low-density a-InGaZnO4 model with ρ = 4.75 g·cm⁻³, In atom (bonded to 6 O; 2.02 Å from the defect) at an O vacancy (charge +2; the missing O was bonded to 1 In and 3 Zn; nearest metals In at 2.0 Å, Zn at 2.0 Å, Zn at 2.3 Å, Zn at 3.1 Å and Zn at 3.2 Å) by r²SCAN (remark: such values missed their lab check, which had only other elements; a learned potential made the glass) → ¹¹⁵In NMR quadrupolar coupling parameter C_Q 213 MHz, electric-field-gradient (EFG) asymmetry η 0.79